Simulation summary

According to optB86b-vdW on r2SCAN geometries, interstitial Cu diffusion in Ta (space group P42/mnm) (remark: not checked against measurements) has a formation energy of the highest transition state for Cu migration, referenced to bulk Cu of 3.29 eV.